Simulation summary

Within r2SCAN, silicon dangling bond with two Si neighbors and one O neighbor, near the interface between Si(001) and SiO₂ (1.2 Å into the Si from interface 1, total charge 0, reaction: Si• + H2O → Si-OH + H) (remark: one path at one site in one model; the released atom ends up bonded, not free; an end point may not be fully relaxed; more than one step, with one saddle converged; the path dips below its start; not checked against measurements) is found to have a forward barrier of 0.55 eV. a normal In-O bond near the amorphous SiO₂/amorphous InGaZnO₄ interface (model 2) (0.4 Å into the amorphous SiO2 from interface 1, total charge 0, reaction: In-O + NH3 → In-NH2 + H-O) was studied in HISS (remark: one path at one site in one model; the bonds that change differ from those named; may include a change elsewhere in the stack; not checked against measurements), where its forward barrier equals 3.18 eV, its reverse barrier equals 0.16 eV and its reaction energy (final less initial state) equals 3.02 eV. silicon dangling bond with two Si neighbors and one O neighbor, near the interface between Si(001) and HfSiO₄ (0.6 Å into the Si from interface 2, the lower (001) face of Si against HfSiO4, total charge 0, reaction: Si• + HF → Si-F + H) was studied in HISS (remark: one path at one site in one model; the released atom ends up bonded, not free; an end point may not be fully relaxed; more than one step, with one saddle converged; the path dips below its start; not checked against measurements), where its forward barrier equals 1.38 eV. Within r²SCAN+rVV10, missing O atom near the interface of amorphous HfO₂ with amorphous Al₂O₃ (0.9 Å into the amorphous HfO2 from interface 1, total charge 0, reaction: among the atoms of the O vacancy + H2, a step that breaks Hf-H, Hf-H and Al-H and forms Hf-H, Hf-H and Al-H) (remark: one path at one site in one model; a more direct path may be much lower; not checked against measurements) is found to have a forward barrier of 1.79 eV and a reverse barrier of 1.79 eV. Within r2SCAN, host Zn-O bond close to the interface of an amorphous Al₂O₃ film on amorphous InGa₃Zn₂O₈ (1.6 Å into the amorphous InGa3Zn2O8 from interface 1, total charge 0, reaction: Zn-O + H2O → Zn-OH + H-O) (remark: one path at one site in one model; the bonds that change differ from those named; not checked against measurements) is found to have a forward barrier of 0.80 eV, a reverse barrier of 0.50 eV and a reaction energy (final less initial state) of 0.30 eV. host Ga-O bond close to the interface of an amorphous HfO₂ film on amorphous InGaZnO₄ (1.4 Å into the amorphous InGaZnO4 from interface 1, total charge 0, reaction: among the atoms of Ga-O + H2, a step that breaks Ga-H, Ga-H and O-H and forms Ga-H, Ga-H and O-H) was studied in r²SCAN+rVV10 (remark: one path at one site in one model; a more direct path may be much lower; not checked against measurements), where its forward barrier equals 0.85 eV and its reverse barrier equals 1.26 eV. a threefold-coordinated Si with two C and one N neighbours and an unpaired dangling bond, near the nitrided SiO2/4H-SiC(11-20) interface (0.6 Å into the 4H-SiC from interface 2, total charge 0, reaction: Si-H + HF → Si-F + H2) was studied in HSE06 (remark: one path at one site in one model; not checked against measurements), where its forward barrier equals 1.39 eV, its reverse barrier equals 2.01 eV and its reaction energy (final less initial state) equals -0.61 eV. Within HSE06, a threefold-coordinated Si atom bonded to two O and one Si near the interface of SiO₂ on Si₀.₇₅Ge₀.₂₅(110) strained to the in-plane lattice constant of Si (1.4 Å into the amorphous SiO2 from interface 1, total charge 0, reaction: Si• + H2 → Si-H + H) (remark: one path at one site in one model; the released atom ends up bonded, not free; this method missed its lab check) is found to have a forward barrier of 0.86 eV, a reverse barrier of 0.89 eV and a reaction energy (final less initial state) of -0.02 eV. Within r2SCAN, a Ga DB (As_2O back-bonded) near Al₂O₃/GaAs(001) with Ga termination (0.8 Å into the GaAs from interface 1, the upper cation-terminated (001) face of GaAs against Al2O3, total charge 0, reaction: Ga• + H2O → Ga-OH + H) (remark: one path at one site in one model; the released atom ends up bonded, not free; an end point may not be fully relaxed; the path dips below its start; not checked against measurements) is found to have a forward barrier of 0.66 eV. Within r²SCAN+rVV10, silicon dangling bond backed by one germanium, one oxygen and one silicon atom near the interface of HfO₂/SiO₂ on Si₀.₇₅Ge₀.₂₅(001) strained to the silicon lattice (0.6 Å into the Si0.75Ge0.25 from interface 1, the upper (001) face of Si0.75Ge0.25 against SiO2, total charge 0, reaction: Si-H + H′2 → Si-H′ + HH′) (remark: one path at one site in one model; more than one step, with one saddle converged; the same calculation in HSE06 missed its lab check) is found to have a forward barrier of 1.80 eV and a reverse barrier of 2.15 eV. a Ga dangling bond (backed by three As) near the interface of HfO2 on GaAs(110) (1.0 Å into the GaAs from interface 2, the lower (110) face of GaAs against HfO2, total charge +1, reaction: Ga-H + H in a bond of the channel → bare Ga + H2) was studied in HISS (remark: one path at one site in one model; the bonds that change differ from those named; not checked against measurements), where its forward barrier equals 1.31 eV, its reverse barrier equals 0.84 eV and its reaction energy (final less initial state) equals 0.47 eV. As_2O≡Ga• near Al₂O₃ on cation-terminated In₀.₅Ga₀.₅As(001) (0.5 Å into the In0.5Ga0.5As from interface 2, the lower cation-terminated (001) face of In0.5Ga0.5As against Al2O3, total charge 0, reaction: Ga-H + H′2 → Ga-H′ + HH′) was studied in RPBE (remark: one path at one site in one model; the reactants have a lower arrangement; not checked against measurements), where its forward barrier equals 0.36 eV and its reaction energy (final less initial state) equals -0.26 eV. missing O atom near the interface of amorphous HfO₂ with amorphous InGa₃Zn₂O₈ (0.2 Å into the amorphous HfO2 from interface 1, total charge +2, reaction: H in the O vacancy + H on a nearby anion → the vacancy + H2) was studied in HSE06 (remark: one path at one site in one model; an end point may not be fully relaxed; the reactants have a lower arrangement; not checked against measurements), where its forward barrier equals 0.29 eV. Within r2SCAN, missing O atom near the interface of amorphous Al₂O₃ with amorphous InGaZn₄O₇ (0.4 Å into the amorphous Al2O3 from interface 2, total charge +2, reaction: H in the O vacancy + H on a nearby anion → the vacancy + H2) (remark: one path at one site in one model; an end point may not be fully relaxed; more than one step, with one saddle converged; not checked against measurements) is found to have a forward barrier of 0.83 eV and a reverse barrier of 0.08 eV. host Al-O bond close to the interface of an amorphous Al₂O₃ film on amorphous In₃GaZn₂O₈ (2.8 Å into the amorphous Al2O3 from interface 2, total charge 0, reaction: Al-O + H2O → Al-OH + H-O) was studied in r²SCAN+rVV10 (remark: one path at one site in one model; the bonds that change differ from those named; may include a change elsewhere in the stack; not checked against measurements), where its forward barrier equals 0.51 eV, its reverse barrier equals 0.18 eV and its reaction energy (final less initial state) equals 0.34 eV. a Ga dangling bond (backed by three N) near the interface of SiO2 on the polar faces of GaN (0.7 Å into the GaN from interface 1, the Ga face, (0001), of GaN against SiO2, total charge 0, reaction: Ga-H → bare Ga + H on a nearby anion) was studied in r2SCAN (remark: one path at one site in one model; not checked against measurements), where its forward barrier equals 1.69 eV.